| compound | space group | method | root mean square electron velocity on the Fermi surface [×10⁶ m/s] | Allen–Dynes logarithmically averaged phonon energy [meV] | α²F(ω)/ω-weighted RMS phonon energy [meV] | EPC constant λ × second moment of the phonon energy ⟨ω²⟩ [meV²] | median phonon energy weighted by α²F(ω)/ω [meV] | energy of the highest-frequency phonon mode [meV] |
|---|---|---|---|---|---|---|---|---|
| Zr4GaC2 | Cmcm | r²SCAN | 0.40 | 25 | 35 | 450 | 23 | 69 |
| TbPtSn | Pnma | r²SCAN | 0.52 | 9.4 | 11 | 58 | 9.3 | 24 |
| CuAu-type NaBi | - | PBEsol + SOC | 1.02 | 6.6 | 7.7 | 28 | 6.6 | 21 |
| ScSn2 | I4_1/amd | PBEsol + SOC | 0.55 | 13 | 16 | 110 | 14 | 28 |